We ran r2SCAN on the (10-17) surface of Zr2FeCo3 [R-3m] and found that its work function Φ is 3.70 eV.

We ran r2SCAN on orthorhombic FeMnB3 (170) [#63] and found that its work function Φ is 4.45 eV.

We ran r2SCAN on orthorhombic Zn3Ni2Y4 (081) [#65] (ISPIN = 1) and found that its work function Φ is 3.48 eV.

We ran r2SCAN on orthorhombic Tc4Zr3U (112) [#47] and found that its work function Φ is 4.05 eV.